Computed values

Calculations on θ-CuAl₂ symmetric tilt grain boundary (101)[010] with substitutional Mg on Cu sites (solute coverage of 1.08 nm⁻²) with DFT-r2SCAN (remark: not checked against measurements; a lower structure of the clean boundary exists) yield a segregation energy from the same sort of site in bulk CuAl₂ (negative if bound) at the most stable site of -0.36 eV.